According to r2SCAN, rhombohedral Fe₃Ga₂ (space group No. 166) has a maximum local moment m_max of 2.42 μB, a magnetisation μ_0M of 1.11 T, an absolute value of the spin polarization at E_F of 35 % and a magnetic energy difference ΔE = E_other − E_FM (lowest-energy other order) of 13 meV per magnetic atom. According to r2SCAN, fluorite-type BaBr2 (space group Fm-3m) has an enthalpy of formation of -2.55 eV atom⁻¹. In experiments on BaBr2 (PbCl2 type, Pnma), the formation enthalpy is -758 kJ/mol. At the a model fitted to full electron-phonon transport (PBEsol, on bands fitted to HSE06's) level, tetragonal AgCuAl₂S₄ (space group No. 121) shows a maximum n-type power factor (direction-averaged, from a model fitted to full matrix elements) of 6.9 μW/(cm K²). According to Boltzmann equation in r²SCAN+rVV10, Rb2MgGeTe4 (space group C2/c) (temperature: 300) has a r2SCAN BTE mode-averaged phonon linewidth normalized by frequency at 300 K of 8.46 %. At the HSE06 level, orthorhombic BaBiCuTe₃ (space group No. 62) shows a computed smallest direct band-gap energy E_g,dir of 1.24 eV, a computed band gap in the presence of spin-orbit coupling of 0.60 eV, a mass density of 6.72 g/cc and an energy relative to the most stable decomposition products of 19 meV atom⁻¹. According to r2SCAN, Sc4ON3 (space group Pm-3m) has an enthalpy of formation of -2.50 eV atom⁻¹. According to Boltzmann equation in the hybrid HSE06, triclinic Sc₄Zr₃O₁₂ (space group No. 2) has a κ_C/(κ_P + κ_C) at 300 K (phonon BTE, HSE06) of 29.00 %, a κ_ph anisotropy ratio (max/min, 300 K, HSE06-BTE) of 1.29, a lattice thermal conductivity along the least conductive direction at 300 K (BTE, HSE06) of 3.09 W/mK, a HSE06 average phonon linewidth-to-frequency ratio at 300 K of 3.5 % and a HSE06 lattice thermal conductivity κ_lat at 300 K, averaged over x, y and z of 3.45 W/mK. At the r²SCAN+U level, CuPtGe2O7 (space group C2/m) shows a magnetization M of 0.00 μ_B/atom.